DFT results

rutile TiO2 (space group P42/mnm, no. 136), neutral H interstitial (H(i)), cell size N_atoms = 24 by PBEsol (remark: doubtful) -> net spin magnetic moment per cell 0.348 Bohr magnetons, highest spin moment of any atom 0.054 Bohr magnetons
NbMoS4, As atom occupying a S lattice site (AsS) (next to 2 Mo and 1 Nb) in a sheet, dopant: As, 6.25% by PBEsol -> distance between the outermost atomic planes 3.392 Å, average nearest-neighbor distance at the 3-coordinate dopant site 2.614 Å, ΔA_atom/A_atom -0.282 %